Crystal & Symmetry & Method & Result \\
\hline
CuSe₃SrY & Pnma, no. 62 & r2SCAN meta-GGA & electron density-of-states effective mass 0.71 m_e; effective density of states in the conduction band at room temperature 1.5e+19 cm⁻³; CB1–CB2 separation 0.23 eV; effective hole mass 0.89 m_e; density-of-states mass m_d* for holes 1.1 m_e; effective density of states at the valence band edge at room temperature 2.8e+19 cm⁻³ \\
FeMg₃O₄ & P2₁/m, no. 11 & r²SCAN+U & elastic constant C11 334 GPa; elastic constant C12 87.0 GPa; elastic constant C13 81.5 GPa; elastic constant C22 289 GPa; elastic constant C23 86.3 GPa; elastic constant C33 349 GPa \\
BrCsITl & R3m, no. 160 & r²SCAN+rVV10 & convex hull distance ΔE_hull 67 meV/atom; cohesive energy E_c 2.84 eV/atom; mass density 5.08 g/cc; ΔE_f with SOC -1.278 eV/atom \\
OSeZr & P4/nmm, no. 129 & r²SCAN+SOC & energy separation of the spin-split valence bands 0.00 meV; valence-band linear Rashba/Dresselhaus spin-splitting coefficient 0.00 eV Å; spin-orbit-induced spin splitting in the conduction band 0.00 meV; k-linear conduction-band spin-splitting coefficient 0.00 eV Å \\
B₆Nb₃Ni₂₀ & Fm3̄m, no. 225 & r2SCAN meta-GGA & mean atomic volume 10 Å³ per atom \\
CuGaPt₄ & C2/m, no. 12 & r2SCAN meta-GGA & bare Drude plasma energy 6.58 eV; unscreened plasma energy (minimum over polarisation directions) 5.87 eV; lowest-energy plasmon 23.02 eV; −Re(ε)/Im(ε) at a wavelength of 633 nm 0.54; total solar absorptance of an opaque surface 32 %; visible light transmittance of a 10 nm film 25 % \\
CoGa₂Zr₂ & C2/m, no. 12 & r2SCAN meta-GGA & shear modulus μ 63.6 GPa; E-modulus 163 GPa; Poisson's ratio 0.28; mass density 7.32 g/cc; hydrostatic bulk modulus 125 GPa; A^U 0.92 \\
Li₄NaO₆Re & C2/m, no. 12 & r2SCAN meta-GGA & nearest-neighbour Re–O distance 1.87 angstrom; nearest-neighbour Li–O distance 2.03 angstrom; nearest-neighbour Na–O distance 2.21 angstrom \\